Simulation summary

## InAlN2 [P3m1], neutral Al vacancy, 36-atom cell
DFT (r2SCAN) results
theoretical width of the largest electronic gap close to E_F: 0.619 eV
theoretical energy of the lowest unoccupied state relative to the highest occupied state: 0.102 eV
observed: Al0.5In0.5N (alloy, wurtzite, P63mc): optical gap 2.56 eV (film, sputtered on sapphire, degenerate n-type 10^20-10^21 cm-3, Burstein-Moss shifted)

## ZrSeF2 [P4/mmm, tetragonal], neutral Va_Zr center, cell size N_atoms = 32
DFT-LDA results
theoretical width of the largest electronic gap close to E_F: 1.024 eV
theoretical energy of the lowest unoccupied state relative to the highest occupied state: 1.024 eV

## In3P2As [P3m1, trigonal]
PBE+D3 results
theoretical width of the largest electronic gap close to E_F: 0.240 eV
theoretical energy of the lowest unoccupied state relative to the highest occupied state: 0.240 eV

## CdI2-type hafnium diselenide
LAK results
theoretical width of the largest electronic gap close to E_F: 0.756 eV
theoretical energy of the lowest unoccupied state relative to the highest occupied state: 0.756 eV
observed: band gap 1.13 eV

## aluminum tantalate [Pbcn, orthorhombic], neutral Va_O center (next to 1 Al and 2 Ta), cell size N_atoms = 48
DFT (r2SCAN) results
theoretical width of the largest electronic gap close to E_F: 2.437 eV
theoretical energy of the lowest unoccupied state relative to the highest occupied state: 0.817 eV

## Ge3Si5 [Pm, monoclinic]
SCAN results
theoretical width of the largest electronic gap close to E_F: 0.624 eV
theoretical energy of the lowest unoccupied state relative to the highest occupied state: 0.624 eV

## Sr2SnS4 [Ama2]
TPSS results
theoretical width of the largest electronic gap close to E_F: 2.764 eV
theoretical energy of the lowest unoccupied state relative to the highest occupied state: 2.764 eV

## Zn4S3Se [P3m1], neutral Se vacancy, 32-atom cell
HSE06@PBE results
theoretical width of the largest electronic gap close to E_F: 1.974 eV
theoretical energy of the lowest unoccupied state relative to the highest occupied state: 1.974 eV